DFT results

Task: estimate the rev-vdW-DF2 result for Cu(hfac)(cod) adsorbed on Al-terminated θ-CuAl2(001) precovered with 1.6 hfac per nm² (1.83 nm² cell, cod: 1,5-cyclooctadiene, hfac: hexafluoroacetylacetonate) (remark: the surface itself rearranges; the layer rearranges into a higher form than its reference, and a lower one may exist; an adsorbed state may be short-lived; it may split as it lands).
Answer: shortest bond from adsorbate Cu to surface Al 2.44 Å, shortest bond from adsorbate O to surface Al 1.82 Å, shortest bond from adsorbate C to surface Al 2.17 Å, longest Cu-C bond length within the adsorbate 2.31 Å, longest C-C bond length within the adsorbate 1.54 Å and longest O-C bond length within the adsorbate 1.42 Å